Simulation summary

Mg3W2O10 (Pbcn) / r2SCAN+U (remark: the magnetic order is undecided) / largest atomic moment: 0.84 μB / magnetisation: 0.14 T / lead of parallel spins over the best other order: 0.0 meV per magnetic atom
tetragonal Fe2VSi (P42/mmc, No. 131) / r2SCAN / largest atomic moment: 2.51 μB / magnetisation: 1.06 T / size of the spin polarisation at Fermi level: 8 % / lead of parallel spins over the best other order: 140 meV per magnetic atom
tetragonal Mn2Os3Si (I4/mmm, No. 139) / r2SCAN (remark: the magnetic order is undecided) / largest atomic moment: 3.41 μB / magnetisation: 0.89 T / size of the spin polarisation at Fermi level: 98 % / lead of parallel spins over the best other order: 4 meV per magnetic atom
hexagonal Li2Co12Ni7 (P-6, No. 174) / r2SCAN / largest atomic moment: 1.94 μB / magnetisation: 1.35 T / size of the spin polarisation at Fermi level: 69 % / lead of parallel spins over the best other order: 51 meV per magnetic atom
rhombohedral FeSc2AlO6 (R3, No. 146) / HSE06 (remark: the magnetic order is undecided) / largest atomic moment: 4.01 μB / magnetisation: 0.56 T
Cu(HSO4)2 (P21/c) / r2SCAN+U+rVV10 (remark: the magnetic order is undecided) / largest atomic moment: 0.78 μB / magnetisation: 0.08 T / lead of parallel spins over the best other order: 0.5 meV per magnetic atom
monoclinic Gd7HfV7SiO32 (Cm, No. 8) / HSE06 (remark: the magnetic order is undecided) / largest atomic moment: 6.89 μB / magnetisation: 0.13 T / lead of parallel spins over the best other order: -1 meV per magnetic atom
triclinic CuAl2SiO6 (P1, No. 1) / r2SCAN+U (remark: the magnetic order is undecided) / largest atomic moment: 0.73 μB / magnetisation: 0.14 T / lead of parallel spins over the best other order: 0.0 meV per magnetic atom
tetragonal YScSb (P4/nmm, No. 129) / r2SCAN (remark: the magnetic order is undecided) / largest atomic moment: 0.30 μB / magnetisation: 0.05 T / size of the spin polarisation at Fermi level: 24 % / lead of parallel spins over the best other order: 1 meV per magnetic atom
orthorhombic Ni5Pt3 (Cmmm, No. 65) / r2SCAN / largest atomic moment: 0.95 μB / magnetisation: 0.64 T / size of the spin polarisation at Fermi level: 71 % / lead of parallel spins over the best other order: 62 meV per magnetic atom
tetragonal La2EuZnO5 (I4/mcm, No. 140) / r2SCAN (remark: the magnetic order is undecided) / largest atomic moment: 6.83 μB / magnetisation: 0.62 T / lead of parallel spins over the best other order: -3 meV per magnetic atom
triclinic CuAs11S12Br12 (P1, No. 1) / HSE06+D3 (remark: the magnetic order is undecided) / largest atomic moment: 0.51 μB / magnetisation: 0.03 T
triclinic NiFeHfTi2Mo17S39 (P1, No. 1) / r2SCAN (remark: the magnetic order is undecided) / largest atomic moment: 3.27 μB / magnetisation: 0.05 T / size of the spin polarisation at Fermi level: 27 % / lead of parallel spins over the best other order: 0.1 meV per magnetic atom
GdY7Si8O28 (P1) / PBE0 (remark: the magnetic order is undecided) / largest atomic moment: 6.86 μB / magnetisation: 0.14 T
ScFeP (P-62m) / r2SCAN / largest atomic moment: 1.98 μB / magnetisation: 0.13 T / size of the spin polarisation at Fermi level: 34 % / lead of parallel spins over the best other order: -48 meV per magnetic atom
cubic KNiBO3 (P213, No. 198) / r2SCAN+U / largest atomic moment: 1.69 μB / magnetisation: 0.00 T / lead of parallel spins over the best other order: -65 meV per magnetic atom
monoclinic GdSc15O24 (Pm, No. 6) / r2SCAN (remark: the magnetic order is undecided) / largest atomic moment: 6.84 μB / magnetisation: 0.18 T / lead of parallel spins over the best other order: 0.0 meV per magnetic atom
monoclinic NaNd2FeO6 (P21/c, No. 14) / r2SCAN+U (remark: 4f moments left out) / largest atomic moment: 2.70 μB / magnetisation: 0.00 T / lead of parallel spins over the best other order: -1 meV per magnetic atom
Sc24GeTe12S23 (Pmm2) / HSEsol (remark: the magnetic order is undecided) / largest atomic moment: 0.44 μB / magnetisation: 0.02 T
tetragonal Be4PaN4 (P4/nbm, No. 125) / r2SCAN (remark: the magnetic order is undecided) / largest atomic moment: 0.82 μB / magnetisation: 0.14 T / lead of parallel spins over the best other order: 1 meV per magnetic atom
triclinic RbSr2La2BiCu3O10 (P-1, No. 2) / r2SCAN / largest atomic moment: 0.51 μB / magnetisation: 0.00 T
TaMn2 (Fd-3m) / r2SCAN / largest atomic moment: 2.27 μB / magnetisation: 0.00 T / size of the spin polarisation at Fermi level: 0.00 % / lead of parallel spins over the best other order: -26 meV per magnetic atom
ScTiO3 (Pnma) / r2SCAN / largest atomic moment: 0.61 μB / magnetisation: 0.22 T / lead of parallel spins over the best other order: 9 meV per magnetic atom
triclinic Mn12Ge11O32(CO4) (P1, No. 1) / HSE06 (remark: the magnetic order is undecided) / largest atomic moment: 4.23 μB / magnetisation: 0.00 T / lead of parallel spins over the best other order: -25 meV per magnetic atom
MnTi2O5 (Cmcm) / r2SCAN / largest atomic moment: 3.96 μB / magnetisation: 0.00 T / lead of parallel spins over the best other order: -22 meV per magnetic atom
triclinic CaFe4(AsO4)2(SO4)4 (P1, No. 1) / r2SCAN+rVV10 / largest atomic moment: 3.95 μB / magnetisation: 0.00 T / lead of parallel spins over the best other order: -27 meV per magnetic atom
tetragonal Ag2BiO4 (I41/a, No. 88) / r2SCAN (remark: the magnetic order is undecided) / largest atomic moment: 0.08 μB / magnetisation: 0.05 T / size of the spin polarisation at Fermi level: 44 % / lead of parallel spins over the best other order: 1.4 meV per magnetic atom
MnBe2As2 (P-3m1) / r2SCAN / largest atomic moment: 4.35 μB / magnetisation: 0.00 T / lead of parallel spins over the best other order: -46 meV per magnetic atom
monoclinic TlCa5Co2(SeO3)8 (C2, No. 5) / r2SCAN+U (remark: the magnetic order is undecided) / largest atomic moment: 2.50 μB / magnetisation: 0.11 T / lead of parallel spins over the best other order: 0.0 meV per magnetic atom
rhombohedral Ag8ZnGa7O16 (R-3m, No. 166) / r2SCAN (remark: the magnetic order is undecided) / largest atomic moment: 0.07 μB / magnetisation: 0.03 T / size of the spin polarisation at Fermi level: 43 % / lead of parallel spins over the best other order: 3 meV per magnetic atom
thortveitite-type Mn2P2O7 / r2SCAN+U / largest atomic moment: 4.26 μB / magnetisation: 0.00 T / lead of parallel spins over the best other order: -3 meV per magnetic atom
monoclinic NaSr6O6(O2) (P21/m, No. 11) / PBEsol (remark: the magnetic order is undecided) / largest atomic moment: 0.34 μB / magnetisation: 0.05 T / size of the spin polarisation at Fermi level: 100 % / lead of parallel spins over the best other order: 0.0 meV per magnetic atom